Crystal  Symmetry  System  Method  Remark  Result
TiNi2Cu  Pmmn  r2SCAN structure, axes a < c < b  HSE06  -  product ρλ of resistivity and mean free path (constant mean free path, along a) 9.59 ×10⁻¹⁶ Ω m²; product ρλ of resistivity and mean free path (constant mean free path, along b) 9.57 ×10⁻¹⁶ Ω m²; product ρλ of resistivity and mean free path (constant mean free path, along c) 23.4 ×10⁻¹⁶ Ω m²; product ρλ of resistivity and mean free path (constant mean free path, from the conductivity's mean over directions) 11.9 ×10⁻¹⁶ Ω m²
CaPdCd  Pnma, No. 62  r²SCAN geometry, b < a < c setting  PBEsol  -  product ρλ of resistivity and mean free path (constant mean free path, along a) 16.9 ×10⁻¹⁶ Ω m²; product ρλ of resistivity and mean free path (constant mean free path, along b) 14.3 ×10⁻¹⁶ Ω m²; product ρλ of resistivity and mean free path (constant mean free path, along c) 15.8 ×10⁻¹⁶ Ω m²; product ρλ of resistivity and mean free path (constant mean free path, from the conductivity's mean over directions) 15.6 ×10⁻¹⁶ Ω m²
CsAgCl3  I4/mmm, No. 139  DFT-r2SCAN optimised crystal structure  LAK  without dispersion, so weakly bound layers or chains may lie too far apart  product ρλ of resistivity and mean free path (constant mean free path, along a) 53.4 ×10⁻¹⁶ Ω m²; product ρλ of resistivity and mean free path (constant mean free path, along c) 137 ×10⁻¹⁶ Ω m²; product ρλ of resistivity and mean free path (constant mean free path, from the conductivity's mean over directions) 67.1 ×10⁻¹⁶ Ω m²
LiRuIn2  Fm-3m  r2SCAN structure  LAK  -  product ρλ of resistivity and mean free path (constant mean free path) 9.89 ×10⁻¹⁶ Ω m²
Y2Al  Pnma, No. 62  r²SCAN geometry, b < a < c setting  r2SCAN + spin-orbit coupling  -  product ρλ of resistivity and mean free path (constant mean free path, along a) 23.3 ×10⁻¹⁶ Ω m²; product ρλ of resistivity and mean free path (constant mean free path, along b) 32.4 ×10⁻¹⁶ Ω m²; product ρλ of resistivity and mean free path (constant mean free path, along c) 22.2 ×10⁻¹⁶ Ω m²; product ρλ of resistivity and mean free path (constant mean free path, from the conductivity's mean over directions) 25.3 ×10⁻¹⁶ Ω m²
CaIn2  P63/mmc, No. 194  DFT-r2SCAN optimised crystal structure  r2SCAN  -  product ρλ of resistivity and mean free path (constant mean free path, along a) 61.4 ×10⁻¹⁶ Ω m²; product ρλ of resistivity and mean free path (constant mean free path, along c) 133 ×10⁻¹⁶ Ω m²; product ρλ of resistivity and mean free path (constant mean free path, from the conductivity's mean over directions) 74.8 ×10⁻¹⁶ Ω m²
Pd2Tl  Pnma, No. 62  r²SCAN geometry, b < a < c setting  PBEsol  -  product ρλ of resistivity and mean free path (constant mean free path, along a) 32.0 ×10⁻¹⁶ Ω m²; product ρλ of resistivity and mean free path (constant mean free path, along b) 12.4 ×10⁻¹⁶ Ω m²; product ρλ of resistivity and mean free path (constant mean free path, along c) 10.4 ×10⁻¹⁶ Ω m²; product ρλ of resistivity and mean free path (constant mean free path, from the conductivity's mean over directions) 14.5 ×10⁻¹⁶ Ω m²
Cu2Sb  P4/nmm  -  TASK  not checked against measurements  product ρλ of resistivity and mean free path (constant mean free path, along a) 10.7 ×10⁻¹⁶ Ω m²; product ρλ of resistivity and mean free path (constant mean free path, along c) 14.6 ×10⁻¹⁶ Ω m²; product ρλ of resistivity and mean free path (constant mean free path, averaged over directions) 11.7 ×10⁻¹⁶ Ω m²